[r²SCAN on HSE06 geometries] monoclinic HfO2 (P2_1/c), Nb–vacancy defect pair (Nb_Hf–v_O), charge -2, spin 1/2, on the O site with 4 Hf at a mean 2.20 Å, about C1 symmetry, nucleus: Hf with 7 O at 2.04 to 2.28 Å, 3.45 Å from the atom with the most spin: net spin on the atom (in its Voronoi cell) = 0.002 electrons